Simulation summary

a rearranged form of amorphous Ta2O5 with OH, after adsorbing 4.7 HCl per nm², 1.27 nm² cell / r²SCAN+rVV10 (remark: a rebuilt layer, which a real surface needn't reach; from a provisional projection; one patch of a glass that a learned potential made; the starting surface has a lower form) / mean ICOHP of the intact back bonds to O before the modification (surface Ta bonded to 1 Cl of the added atoms): -6.35 eV / mean ICOHP of the intact back bonds to O after the modification (surface Ta bonded to 1 Cl of the added atoms): -6.11 eV
InGaZnO₄ (amorphous, initially bare) after HCl adsorption to a surface coverage of 7.7 per square nanometer, cell area 1.16 nm² / r²SCAN+rVV10 (remark: a rebuilt layer, which a real surface needn't reach; from a provisional projection; one patch of a glass that a learned potential made) / mean ICOHP of the intact back bonds to O before the modification (surface Zn bonded to 1 Cl of the added atoms): -2.29 eV / mean ICOHP of the intact back bonds to O after the modification (surface Zn bonded to 1 Cl of the added atoms): -1.62 eV
amorphous Al₂O₃ with 2.7 S-for-O substitutions per nm² on its originally clean surface, cell area 1.11 nm² / r²SCAN+rVV10 (remark: a rebuilt layer, which a real surface needn't reach; from a provisional projection; one patch of a glass that a learned potential made) / mean ICOHP of the intact back bonds to O before the modification (surface Al bonded to 1 S of the added atoms): -5.65 eV / mean ICOHP of the intact back bonds to O after the modification (surface Al bonded to 1 S of the added atoms): -5.54 eV
α-quartz SiO2(0001) with 9.7 F per nm², after adsorbing 1.4 HF per nm², 1.44 nm² cell / r²SCAN+rVV10 (remark: a rebuilt layer, which a real surface needn't reach; from a provisional projection) / mean ICOHP of the intact back bonds to O before the modification (surface Si bonded to 1 F of the added atoms): -9.15 eV / mean ICOHP of the intact back bonds to O after the modification (surface Si bonded to 1 F of the added atoms): -9.26 eV
a rearranged form of hydroxylated tetragonal SrTiO3(001), SrO-ended, with OH that bridge two Sr and lattice OH, after adsorbing 3.3 HF per nm², 1.21 nm² cell / r²SCAN+rVV10 (remark: from a provisional projection) / mean ICOHP of the intact back bonds to O before the modification (surface Sr bonded to 2 F of the added atoms): -0.78 eV / mean ICOHP of the intact back bonds to O after the modification (surface Sr bonded to 2 F of the added atoms): -0.64 eV
initially clean rutile SnO₂(110) with 4.7 adsorbed HF molecules per nm², cell area 1.29 nm² / r²SCAN+rVV10 (remark: from a provisional projection; sensitive to the slab's thickness) / mean ICOHP of the intact back bonds to O before the modification (surface Sn bonded to 1 F of the added atoms): -5.00 eV / mean ICOHP of the intact back bonds to O after the modification (surface Sn bonded to 1 F of the added atoms): -4.56 eV
initially bare anatase TiO2(001), after replacing 5.5 O per nm² by 2 Br each, 1.28 nm² cell / r²SCAN+rVV10 (remark: a rebuilt layer, which a real surface needn't reach; from a provisional projection; the starting surface has a lower form) / mean ICOHP of the intact back bonds to O before the modification (surface Ti bonded to 1 Br of the added atoms): -4.18 eV / mean ICOHP of the intact back bonds to O after the modification (surface Ti bonded to 1 Br of the added atoms): -4.73 eV